First-principles data

Crystal, Space group, Functional, Result
UAuGa, P63/mmc, DFT-r2SCAN, "CIE 1976 lightness 81; CIELAB a* (+ red, − green) 1; CIELAB yellow-blue coordinate b* 0.00; CIELAB chroma C* 1"
Zn6Mg3Sr2, Cmmm, DFT-r2SCAN, interband contribution to ε_2 at 0.5 eV 103; interband contribution to ε_2 at 0.75 eV 55; interband contribution to ε_2 at 1 eV 36; interband contribution to ε_2 at 1.25 eV 21; interband contribution to ε_2 at 1.5 eV 18; interband contribution to ε_2 at 2 eV 9.5